First-principles data

DD-PBE0 on HSE06 geometries gives Lu on Hf's site next to Zr on Hf's site in monoclinic HfO2 in P21/c (charge 0, spin 1/2, about C1 symmetry, nucleus: Hf with 7 O at 2.04 to 2.21 Å, 2.21 Å from the atom with the most spin) (remark: the isotropic part lacks core polarization) an isotropic hyperfine coupling constant of ¹⁷⁷Hf of -14.2 MHz and an axial part (A∥ − A_iso)/2 of the ¹⁷⁷Hf hyperfine tensor of -0.66 MHz.